{"compound": "NaEuTi2O6", "space_group": "Pmn21", "method": "r2SCAN shifted to the HSE06 gap", "direct-transition absorption onset at α = 1 × 10⁴ cm⁻¹ [eV]": 2.98, "theoretical optical absorption onset relative to E_g [eV]": 0.04, "direct-transition absorption onset at α = 10 × 10⁴ cm⁻¹ [eV]": 3.02, "direct contribution to the absorption coefficient at 589 nm [per μm]": 0.00, "theoretical maximum power conversion efficiency of a 0.5 μm thick solar cell from direct absorption [%]": 4.7}